First-principles data

1. lithium praseodymium tungstate in P-1, triclinic: r²SCAN K/μ 2.04, longitudinal sound velocity v<sub>L</sub> 4.50 km/s, shear wave velocity 2.45 km/s, mean sound velocity v<sub>m</sub> 2.73 km/s, T<sub>Debye</sub> 345 K, glass limit of κ<sub>lat</sub> 0.94 W/mK
2. scandium ruthenium boride ScRu<sub>2</sub>B<sub>3</sub> in Cmcm, orthorhombic: r²SCAN (remark: metallic, and in good metals electrons carry most of the heat) K/μ 1.65, longitudinal sound velocity v<sub>L</sub> 7.97 km/s, shear wave velocity 4.61 km/s, mean sound velocity v<sub>m</sub> 5.12 km/s, T<sub>Debye</sub> 695 K, glass limit of κ<sub>lat</sub> 2.0 W/mK